When the reaction La-O-H* + SiH(NMe2)3 → La-O-SiH(NMe2)2* + HNMe2 (next cycle's ligand exchange; following O-H* + LaCp3 → O-La(C5H5)2* + CpH and then O-La(C5H5)2* + H2O → O-La(C5H5)(OH)* + CpH and then O-La(C5H5)(OH)* + H2O → O-La(OH)2* + CpH; the grafted La is bonded to two O and two OH of the surface) on low-cristobalite SiO₂(101) carrying 4.9 single (Q³) SiOH groups per 100 Å² (in-plane supercell area of 1.63 nm²) is calculated with r²SCAN+rVV10 (remark: not checked against measurements; the reference surface relaxed to a lower form; the starting fragment isn't quite the equation's), the pre-reaction adsorption energy (negative = energetically favorable) is -1.46 eV and the ΔE_rxn (separated reactants → separated products) is -0.93 eV.
We ran B3LYP-D4/C-PCM on Si–O scission by 2 HF(aq) in the Si(OSiH₃)₃-OSiH₃ cluster representing SiO₂ (associative reaction path, 1 M etchant as a preformed complex, 3 added explicit waters) (remark: this method missed its lab check) and found that its free energy difference at 25 °C between the two points that fix the ωB97M-V barrier (upper minus lower) is 79.3 kJ/mol.
We ran r²SCAN+rVV10 on the reaction Al-O + HCl → Al-Cl + H-O of one molecule with one Al-O bond in Al₂SiO₅ (amorphous) (one Al–O bond, d = 1.92 Å, picked to give a low TS energy, attacked Al with CN(O) = 5, leaving O with CN(Al) = 3, angles to the bond 124° and 127°, before the molecule approaches) (remark: a learned potential made the glass) and found that its partial charge of the attacked aluminum from Bader analysis is 2.51 e and its QTAIM charge of the leaving O atom is -1.66 e.
We ran B3LYP-D4/C-PCM on the intermediate in the aqueous cleavage of the Si-O bond of Si(OH)2-O in the ring Si(OH)2O(Si(OH)2O) (a cluster model of strained SiO2) by HF with H3O⁺ (3 further explicit waters, etchant at 1 mol/L, its parts already together, associative path; at this point: adduct) and found that its length of the Si–O bond to the leaving group is 1.792 Å, its internuclear separation R(Si–F) of the new bond is 1.667 Å and its angle between the newly bound group and the leaving group at the reaction center is 88 degrees.
When Sc–O bond cleavage in ScCl₂(H₂O)-OSc(OH)₂(H₂O) (a cluster model of Sc₂O₃) by HF together with H₃O⁺ in aqueous solution (3 additional explicit water molecules, 1 M preassociated etchant, incoming ligand binds to the metal first) is calculated with PBE0-D3(BJ)/SMD//B3LYP-D4 (remark: this method missed its lab check; the metal has fewer neighbors than in many solids, so may react far more easily than its film; the metal may hold too few waters; ωB97M-V's barriers on metals are below measured ones; forms with a further bridge, which can be much lower, were left out), the Gibbs free energy barrier at 25 °C (largest rise from the reactants or any preceding minimum) is 46.0 kJ/mol and the base-10 logarithm of the per-bond Eyring rate in s⁻¹ at 25 °C and a pre-associated etchant concentration of 1 mol L⁻¹ is 4.7.
When polar o-ZrO₂ with 12.5% of the cations replaced by Sc and 3.12% of the O sites left vacant as compensation (uniform switching through the tetragonal structure, (001) film, ε_biax = -2%, one quasirandom Zr₂₈Sc₄O₆₂ cell) is calculated with r2SCAN (remark: not checked against measurements; the polar phase is strongly distorted), the polarization reversal barrier is 10.2 meV per formula unit, the total energy change on polarization reversal with the dopant configuration frozen is 7.6 meV per formula unit and the half of the polarisation reversal 2P_s along the c-axis is 40.0 μC/cm².
We ran rev-vdW-DF2 on the band of the skeletal bend at O bonded to C and two Mo (mixed with the Mo-O stretch of O bonded to C and two Mo; one mode per cell) at the reacting site after the step OMe* → H2C=O* + H* (earlier: OMe is adsorbed alone) on bare Mo(110) surface (in-plane cell area of 1.1 nm²) (remark: such values missed their lab check in r2SCAN+rVV10; the product may have lower forms) and found that its harmonic vibrational frequency is 337 cm^-1.
When an O atom (bonded to 2 In and 1 Ga; to 2 In, 1 Ga and 1 Zn without the defect; 3.37 Å from the defect) at interstitial H (charge +1; as a hydroxyl; nearest metals Ga at 2.6 Å, Zn at 2.6 Å, In at 2.7 Å, In at 2.7 Å and In at 2.7 Å) in In-Ga-Zn oxide (amorphous, 2:3:1 metal atomic ratio) is calculated with r2SCAN (remark: such values missed their lab check; a learned potential made the glass; the structure isn't a minimum in HSE06; includes a lasting rearrangement of the glass), the nuclear quadrupole coupling constant C_Q of ¹⁷O is 3.41 MHz and the electric-field-gradient (EFG) asymmetry η is 0.79.
We ran HSE06 on F on O's site next to N on O's site in cubic Sc2O3 in Ia-3 (in its lowest form at each charge) (remark: not checked against measurements) and found that its lowest eigenvalue of the elastic dipole tensor in charge state 0 (positive for lattice expansion) is 2.9 eV, its second-largest principal component of the elastic dipole tensor for charge state 0 (positive if the defect expands the lattice) is 3.8 eV and its largest principal value of the elastic dipole tensor in charge state 0 (positive for lattice expansion) is 5.4 eV.
We ran RPBE on rescaled r²SCAN geometries on interstitial S (Sᵢ) in TiSi₂ (titanium disilicide) in Fddd (S at its most stable position, relative to S₂ gas) (remark: not checked against measurements; the lowest interstitial has a host atom off its site, which may take a high barrier to reach) and found that its solution energy without ZPE correction is 2.02 eV and its ΔE_sol (with r2SCAN ZPE correction) is 2.05 eV.
When one H2 molecule in amorphous ZnSnO3 (at one cell's bottleneck, centred 1.66 Å from the nearest atom of the undisturbed glass, closest contact H to O 1.68 Å) is calculated with transition-state theory on r²SCAN+rVV10 (remark: not checked against measurements; a learned potential made the glass; for the intact gas, which may also react with the glass; the gas reacts beyond the saddle; the energy may include a settling of the glass; a lower path may be missing; uncertain by an order of magnitude or more; a real film may be far more permeable), the base-10 logarithm of the gas permeability of that cell in mol/(m·s·Pa) at 25 °C in the dilute limit is -46.3, the base-10 logarithm of the gas permeability of that cell in mol/(m·s·Pa) at 200 °C in the dilute limit is -34.1 and the base-10 logarithm of the gas permeability of that cell in mol/(m·s·Pa) at 400 °C in the dilute limit is -28.0.
When vacancy-assisted In migration in Mo₂C (dimolybdenum carbide) in Pbcn (substituting for Mo, with an Mo vacancy partner, cell setting a < c < b) is calculated with RPBE on r²SCAN geometries (remark: not checked against measurements; activation energies built on it missed their lab check), the Em (3D) is 3.09 eV and the peak energy of the highest impurity–vacancy exchange step, measured from the most strongly bound impurity–vacancy pair is 0.93 eV.
When H_i in a-In-Si-O (In:Si = 5:1) (in charge state -1, bonded as H–O(In)3 with O–In distances 2.22, 2.26, 2.39 Å, next O 1.76 Å from H) is calculated with r2SCAN (remark: a learned potential made the glass; this method's wavenumbers just missed their lab check), the ω(O-H), harmonic stretch is 3406 cm^-1, the O–H bond distance is 0.981 Å and the net Bader charge of H is 0.61 e.
When the reaction In-O + NH3 → In-NH2 + H-O of one molecule with one In-O bond in InGaZnO₄ (amorphous) (one 2.13 Å bond picked as representative, attacked In with 5 O and leaving O with 1 Ga + 2 Zn + 1 In at 110°/114°/116° to the bond) is calculated with transition-state theory on r²SCAN+rVV10 (remark: not checked against measurements; a learned potential made the glass; other bonds change too; may be several orders of magnitude too high; the search is unsure in glasses with a metal; includes the molecule's move from another atom, where it may react more easily; rough, as the saddle's unstable mode wasn't resolved; no tunnelling or back reaction), the log10(k/s⁻¹) at 25 °C, with the molecule already next to the bond is -20.6.
We ran r2SCAN on the Ta-H pair (Ta_Hf–Hᵢ) in ordered Hf₀.₅Zr₀.₅O₂ in Pc (net spin moment: 0 μB for charge +2, 1 μB for charge +1) (remark: one charge is never the lowest (negative U); the pair isn't bound at some charges; such energies were too low in their lab check) and found that its E_opt (vertical), electron photoionization to the conduction band from charge +1 is 1.55 eV.
We ran PBEsol on HSE06 geometries on Mn replacing Si (MnSi) in sinoite (disilicon dinitride oxide) (charge +1, spin 1, about C1 symmetry, nucleus: N with 1 Mn at 1.76 Å and 2 Si at 1.76 Å, 1.76 Å from the atom with the most spin, the higher in isotropic coupling's size of 2 such) and found that its isotropic ¹⁴N hfcc is -1.94 MHz, its ¹⁴N anisotropic hyperfine constant b (A∥ = a + 2b) is -1.59 MHz and its net unpaired spin inside the atomic Voronoi polyhedron is 0.070 electrons.
When the reactant complex of the gas-phase protolysis PtCl2(CO)2 + CH3C(O)OH → Pt(CH3C(O)O)Cl(CO)2 + HCl (singlet) is calculated with PW6B95-D3(BJ)//ωB97X-D3(BJ) (remark: not checked against measurements), the enthalpy at 298 K with respect to the infinitely separated reactants is -34.2 kJ/mol.
When Cr replacing Al (CrAl) in zinc-blende aluminium phosphide (defect charge +1, spin magnetic moment 2 μB) is calculated with r2SCAN, the nearest-neighbor Cr–P distance (4 P atoms) is 2.32 Å and the harmonic chromium–phosphorus stretch constant for the 4 closest phosphorus atoms is 7.3 eV/Å².
We ran harmonic transition-state theory on RPBE//rev-vdW-DF2 on the reaction Ni(dmap)* → Ni* + dmap* on Ni/Si-terminated NiSi(111) precovered with 10.4 O per nm² (1.16 nm² cell, dmap: 1-dimethylamino-2-propoxide) (remark: the surface itself rearranges; the layer rearranges into a lower form than its reference; an adsorbed atom has sunk below the surface; the layer has a lower arrangement that the search missed; the search may have missed a lower arrangement of the layer; may include a further rebuilding of the surface; only an estimate, as no saddle converged; may be too fast, as any rise to the separated fragments isn't counted) and found that its common logarithm of the rate constant of the back reaction in s⁻¹ per site, at 300 °C and unit coverages is 6.4.
When a ferroelectric Pca2_1 HfO₂(111) film sandwiched between Ru(0001) electrodes under short-circuit conditions (6 cation planes thick, hcp Ru strained to fit the film, abrupt single-domain model, polarization counted from cubic fluorite, with 1/2 N added for each outermost cation at its top interface, polarized toward the top interface, planes counted from the interface that the polarization points away from) is calculated with r²SCAN+rVV10 (remark: not checked against measurements), the out-of-plane polar cation–anion displacement δz in cation plane 1 is 0.16 Å, the out-of-plane polar cation–anion displacement δz in cation plane 2 is 0.19 Å, the out-of-plane polar cation–anion displacement δz in cation plane 3 is 0.19 Å, the out-of-plane polar cation–anion displacement δz in cation plane 4 is 0.18 Å, the out-of-plane polar cation–anion displacement δz in cation plane 5 is 0.19 Å and the out-of-plane polar cation–anion displacement δz in cation plane 6 is 0.22 Å.
We ran r2SCAN on an In atom (bonded to 5 O; 2.79 Å from the defect) at an O vacancy (charge +2; the missing O was bonded to 2 In and 2 Zn; nearest metals Zn at 2.2 Å, Zn at 2.7 Å, In at 2.8 Å, In at 3.0 Å and Zn at 3.1 Å) in amorphous In-Zn-O with In:Zn = 1:2 (remark: not checked against measurements; a learned potential made the glass; without the cell's charged background, about 0.2 eV higher per unit of positive charge; with the core hole its sign may differ) and found that its initial-state chemical shift of the In 1s binding energy from its mean in the defect-free film is 0.22 eV and its ΔEB(In 1s, initial state) with respect to the same site in the defect-free cell is 0.09 eV.
When loss of one H atom from adsorbed CH₃NHCH₂CH₂N(CH₃)CH₃ to the surface, forming CH₃N(CH₃)CH₂CH₂NCH₃* and H*, on Al-terminated NiAl(100) is calculated with harmonic transition-state theory on RPBE//rev-vdW-DF2, the log10 of the rate constant of the forward reaction in s⁻¹ at 200 °C is 7.3, the log10 of the rate constant of the forward reaction in s⁻¹ at 300 °C is 8.4, the log10 of the rate constant of the forward reaction in s⁻¹ at 400 °C is 9.3, the common logarithm of the rate constant of the back reaction in s⁻¹ per site, at 300 °C and unit coverages is 1.9 and the log10 of the reaction probability per incident gas molecule at 300 °C is -6.9.
We ran r2SCAN on 4H-SiC (P63mc) doped with 7.6×10²⁰ cm⁻³ Zn (1.56% of the Si sublattice) (periodic supercell, dopant charge state q = 0, h site next to 4 C, undoped r2SCAN cell parameters, site point group 3m, SOC not included) (remark: not checked against measurements; another form is close in energy, and other methods may prefer it) and found that its ΔEC on doping (host-core aligned) is 0.072 eV, its CBM spectral weight is 98 %, its percentage contribution of zinc to the conduction band minimum (CBM) is 0.5 % and its minority-minus-majority spin splitting of the conduction band minimum (CBM) is 0.014 eV.
We ran PBEsol on a kink in a densely packed, square-faceted step of type A on the (111) facet of Al (aluminum) in Fm3̄m (unreconstructed (15 13 23) stepped surface with a kink every 12.8 Å and 9.3 Å terraces, for the Al atom having 6 neighbors inside a 3.41 Å radius) and found that its outward relaxation perpendicular to the vicinal surface relative to the bulk-terminated position is -0.10 Å and its mean signed deviation of bond lengths from their bulk values is -2.5 %.
When Ti(cyclo[CCHCHCHCHCH])(C6H6) adsorbed on Si/Ti-terminated Ti5Si3(0001) is calculated with RPBE//rev-vdW-DF2 (remark: the same calculation in rev-vdW-DF2 missed its lab check; the program warned about an electronic state), the reaction energy of formation from solid titanium, gaseous CH₄ and gaseous H₂ is 13.27 eV.
We ran ωB97M-V/SMD//B3LYP-D4 on the first transition state (TS1) for OH⁻ attack on SiF₃-NHSi(CH₃)₃ (a cluster representing SiCN) leading to Si–N bond rupture in water (3 further explicit waters, etchant at 1 mol/L, associative path; at this point: Si-O forms and H transfer) and found that its Wiberg bond index (WBI) for the Si-N bond to the departing group is 0.90, its IAO partial charge of the central Si is 2.02 e, its charge of the departing N atom in the intrinsic atomic orbital basis is -1.21 e and its Si-O WBO (bond being formed) is 0.11.
We ran HSE06 on r²SCAN+rVV10 geometries on an α-In₂Se₃-structured GaInSeTe₂ monolayer ordered Te-Ga-Se-In-Te from its bottom face (reversed form, fourfold metal above, in the cell of the polar form with fourfold metal below) (remark: not checked against measurements; the reversed form is unstable) and found that its total-energy difference E − E(polar) is 500.10 meV per 5-atom cell and its electrostatic potential difference (top vacuum minus bottom vacuum) is 0.871 V.
When gaseous Si(NMe2)2(OEt) (name: bis(dimethylamido)(ethoxo)silicon) is calculated with binary-encounter-Bethe (BEB) theory on G0W0 levels//ωB97X-D3(BJ) (remark: this method missed its lab check), the peak electron-impact total ionization cross section (TICS) is 28.4 Å².
When an O atom (bonded to C and Ti) of intact adsorbed Ti(OiPr)4 on bare Cu(111) (coverage 0.67 per nm²) is calculated with PBEsol ΔSCF on r²SCAN+rVV10 geometries (remark: not checked against measurements; the hole is probably overscreened in this small cell; a charge-transfer final state, so the main line may lie higher), the core-level O 1s binding-energy shift (relative to O bonded to C and Ti in gaseous Ti(OiPr)4, after adding the adsorbate-free surface's work function) is 0.86 eV.
When an O atom (bonded to 3 Ga at 1.80 to 2.10 Å) in a-Ga₂O₃ (quenched, defect-free, sample ID 6) is calculated with HSE06 on r²SCAN geometries (remark: such values missed their lab check; a learned potential made the glass), the nuclear quadrupole coupling constant C_Q of ¹⁷O is 5.11 MHz.
We ran r2SCAN on a Ga atom (bonded to 4 O; 2.30 Å from the defect) at interstitial H (charge -1; as H on metal; nearest metals In at 1.7 Å, Ga at 2.3 Å, Ga at 2.7 Å, Ga at 2.9 Å and Ga at 3.0 Å) in amorphous In-Ga-O with In:Ga = 1:5 (remark: not checked against measurements; a learned potential made the glass; usually not the lowest form at this charge; includes a lasting rearrangement of the glass; without the cell's charged background, about 0.2 eV higher per unit of positive charge; with the core hole its sign may differ) and found that its initial-state chemical shift of the Ga 1s binding energy from its mean in the defect-free film is -0.12 eV and its ΔEB(Ga 1s, initial state) with respect to the same site in the defect-free cell is -0.04 eV.
We ran harmonic transition-state theory on rev-vdW-DF2 on the reaction Ru(CH2CHCHCH2)(PhEt)* → Ru(PhEt)* + CH2CHCHCH2* on Ru(0001) precovered with 5.0 O per nm² (1.59 nm² cell, PhEt: ethylbenzene) (remark: this method missed its lab check on clean surfaces' barriers; the barrier may be far too high, as the path may not begin at the reactant's lowest pose; DFT didn't follow the whole path; may be too fast, as any rise to the separated fragments isn't counted) and found that its log₁₀ of the reaction probability per gas-surface collision at 300 °C, without blocking by the layer is 0.0.